First-principles data

| Crystal | Theory | Adsorbate–site distance [Å] | Shift of the vacuum level [eV] |
|---|---|---|---|
| PH3 on Zn in MgO(001) | PBE-D3 | 2.75 | -0.38 |
| N2 adsorbed at the Cd site of MgO(001) under −1% strain | PBE-D3 | 3.26 | -0.068 |